Simulation summary

gaseous GeCl3(NiPr2), name: trichloro(diisopropylamino)germane
functional: PBE0-D3(BJ)//ωB97X-D3(BJ)
remark: not checked against measurements; the ion is at best metastable
adiabatic ionization energy: 7.93 eV

gaseous Zr(tBu)(OMe)2, name: (tert-butyl)dimethoxozirconium
functional: ωB97M-V//ωB97X-D3(BJ)
remark: not checked against measurements
adiabatic ionization energy: 5.40 eV

gaseous NbCl4(SMe2), name: tetrachloro(dimethyl sulfide)niobium
functional: ωB97M-V//ωB97X-D3(BJ)
remark: not checked against measurements
adiabatic ionization energy: 7.42 eV

gaseous CrO2Et2, name: diethyldioxochromium
functional: PBE0-D3(BJ)//ωB97X-D3(BJ)
remark: not checked against measurements
adiabatic ionization energy (the cation is rearranged): 7.66 eV
vertical electron affinity: 1.99 eV
adiabatic electron affinity: 2.55 eV
anion vertical detachment energy: 2.97 eV

gaseous CrO2(OEt)2, name: diethoxodioxochromium
functional: ωB97M-V//ωB97X-D3(BJ)
remark: not checked against measurements; the double hybrid and the other functionals disagree; the ion is at best metastable
adiabatic ionization energy: 9.74 eV

gaseous BCl2(NiPr2), name: dichloro(diisopropylamino)borane
functional: ωB97M-V//ωB97X-D3(BJ)
remark: not checked against measurements
adiabatic ionization energy: 8.55 eV

gaseous NbF4(NEtMe), name: (ethylmethylamido)tetrafluoroniobium
functional: r2SCAN-D4//ωB97X-D3(BJ)
remark: not checked against measurements; the ion is at best metastable
adiabatic ionization energy: 8.47 eV

gaseous VCl3(NiPr2), name: trichloro(diisopropylamido)vanadium
functional: ωB97M-V//ωB97X-D3(BJ)
remark: not checked against measurements; the double hybrid and the other functionals disagree; the ion is at best metastable
adiabatic ionization energy: 8.29 eV